reduced-density amorphous InGaZnO4 (ρ = 5.53 g cm⁻³), In atom (bonded to 6 O at 2.15 to 2.32 Å), quenched sample no. 4, free of defects by LAK on r2SCAN geometries (remark: such values missed their lab check, which had only other elements; a learned potential made the glass) → QCC C_Q for In-115 118 MHz
a-In–Ga–Zn–O with cation ratio In:Ga:Zn = 2:1:1, In atom (bonded to 5 O; 3.99 Å from the defect) at interstitial H (charge +1; as a hydroxyl; nearest metals Zn at 2.5 Å, In at 2.6 Å, In at 2.7 Å, In at 2.9 Å and In at 3.2 Å) by DFT-r2SCAN (remark: such values missed their lab check, which had only other elements; a learned potential made the glass) → QCC C_Q for In-115 -194 MHz, EFG tensor asymmetry 0.56